First-principles data

ZrNbTi2N4 [Pmm2] / DFT-PBEsol / density of states within about 0.2 eV of the Fermi level: 0.437 states/eV per atom / shear modulus (Hill average): 152.7 GPa / Young's modulus (Hill average): 390.2 GPa / Poisson's ratio (Hill average): 0.278 / longitudinal speed of sound in a polycrystal: 8.524 km/s / transverse speed of sound in a polycrystal: 4.728 km/s
SrNi3 [R-3m] / OFR2 / density of states within about 0.2 eV of the Fermi level: 0.960 states/eV per atom / mean Fermi velocity: 2.812 10⁵ m/s
AlNi2Pd [P4/mmm, No. 123] / r²SCAN+SOC / density of states within about 0.2 eV of the Fermi level: 0.625 states/eV per atom / largest spin moment on one atom: 0.425 μB / largest orbital moment on one atom, in size: 0.027 μB
CSbSc2 [P63/mmc, No. 194] / rev-vdW-DF2 / density of states within about 0.2 eV of the Fermi level: 0.293 states/eV per atom
CuLaSi [P63/mmc, No. 194], on the lattice of LaZnSi / DFT-r2SCAN / density of states within about 0.2 eV of the Fermi level: 0.658 states/eV per atom
C2Hf3N2Nb [Pmm2, No. 25] / optB88-vdW / density of states within about 0.2 eV of the Fermi level: 0.254 states/eV per atom
Mo2Nb5V [C2, No. 5], -3% uniaxial strain along [100] / DFT-PBEsol / density of states within about 0.2 eV of the Fermi level: 0.973 states/eV per atom / energy relative to the unstrained cell: 5.493 meV/atom / uniaxial stress, positive in tension: -4.387 GPa
IrPt2W3 [P4/mmm, No. 123] / DFT-r2SCAN (remark: doubtful: the average over energy may be far from the value at the Fermi level itself, and can even change the other way) / density of states within about 0.2 eV of the Fermi level: 0.638 states/eV per atom
AlAs2Bi3Ga4 [Imm2, No. 44], on the lattice of Ga4AlAs2Sb3 / DFT-r2SCAN / density of states within about 0.2 eV of the Fermi level: 0.013 states/eV per atom
W2IrRh [P4/mmm] / DFT (LDA) / density of states within about 0.2 eV of the Fermi level: 0.474 states/eV per atom / mean Fermi velocity: 6.916 10⁵ m/s
CaGe2Y [Amm2, No. 38] / BEEF-vdW / density of states within about 0.2 eV of the Fermi level: 0.581 states/eV per atom / mean Fermi velocity: 3.619 10⁵ m/s
Fe2P2Y [I4/mmm, No. 139] / DFT-HSE06 / density of states within about 0.2 eV of the Fermi level: 0.235 states/eV per atom
AsAuTe4 [C2/m, No. 12], +0.75% uniaxial strain along [100] / WC / density of states within about 0.2 eV of the Fermi level: 0.508 states/eV per atom / energy relative to the unstrained cell: 0.175 meV/atom / uniaxial stress, positive in tension: 0.246 GPa
GaMg4Zn3 [P4/mmm, No. 123] / rev-vdW-DF2 / density of states within about 0.2 eV of the Fermi level: 0.313 states/eV per atom
L21 Au2HfIn / DFT-PBEsol / density of states within about 0.2 eV of the Fermi level: 0.314 states/eV per atom / Drude plasma energy (mean over directions): 5.619 eV / resistivity times mean free path, ρλ (mean over directions): 13.97 10⁻¹⁶ Ω m²
CaCu4Pd [F-43m, No. 216] / DFT-r2SCAN / density of states within about 0.2 eV of the Fermi level: 0.248 states/eV per atom
Al4LaY [F-43m] / mBEEF / density of states within about 0.2 eV of the Fermi level: 0.614 states/eV per atom
CoIr4 [R-3m, No. 166] / DFT-r2SCAN / density of states within about 0.2 eV of the Fermi level: 0.922 states/eV per atom / spin polarisation near the Fermi level: -16.05 % / largest spin moment on one atom: 1.959 μB
HfTiAg [P4/nmm] / mBEEF / density of states within about 0.2 eV of the Fermi level: 0.655 states/eV per atom
GaLa3O [P4/mmm, No. 123] / SCAN+rVV10 / density of states within about 0.2 eV of the Fermi level: 0.866 states/eV per atom
MoNZr [P4/nmm, No. 129] / optB88-vdW / density of states within about 0.2 eV of the Fermi level: 0.429 states/eV per atom
Ge2Ti [I4/mmm, No. 139] / SOGGA11 / density of states within about 0.2 eV of the Fermi level: 1.002 states/eV per atom / mean Fermi velocity: 4.002 10⁵ m/s
SeTl2 [P-3m1, No. 164] / DFT-PBEsol / density of states within about 0.2 eV of the Fermi level: 0.082 states/eV per atom
LaSn2Y [Amm2, No. 38] / DFT-PBEsol / density of states within about 0.2 eV of the Fermi level: 0.689 states/eV per atom / mean Fermi velocity: 3.590 10⁵ m/s / shear modulus (Hill average): 33.77 GPa / Young's modulus (Hill average): 86.63 GPa / Drude plasma energy (mean over directions): 3.062 eV / resistivity times mean free path, ρλ (mean over directions): 21.55 10⁻¹⁶ Ω m²